PBE run on BaSrEr2Se4S (Cmcm) finished: energy of formation = -2.00 eV/atom